DFT results

| Crystal | Symmetry | Case | Theory | Remark | Isotropic ¹²⁵Te hyperfine coupling a [MHz] | Anisotropic ¹²⁵Te hyperfine constant b (A∥ = a + 2b) [MHz] |
|---|---|---|---|---|---|---|
| monoclinic ZrO2 | P21/c | Te on O's site, charge +1, spin 1/2, on the O site with 3 Zr at a mean 2.09 Å, about C1 symmetry, nucleus: Te with 2 O at 2.40 to 2.64 Å and 4 Zr at 2.60 to 2.96 Å, part of the defect and with the most spin | PBEsol on HSE06 geometries | this charge is never the stable one; the isotropic part lacks core polarization; in a test radical the isotropic part was over 25% off the all-electron value | -159 | -624 |